Calculated properties

## m-hafnium dioxide, Y–C defect pair (Y_Hf–C_O), charge +2, spin 1/2, on the O site with 3 Hf at a mean 2.08 Å, about C1 symmetry, nucleus: Hf with 7 O at 2.09 to 2.20 Å, 2.92 Å from the atom with the most spin
hybrid DFT (HSE06) results
remark: the isotropic part lacks core polarization
A_iso(¹⁷⁷Hf): 20.0 MHz
¹⁷⁷Hf anisotropic hyperfine parameter b (A∥ = a + 2b): 2.13 MHz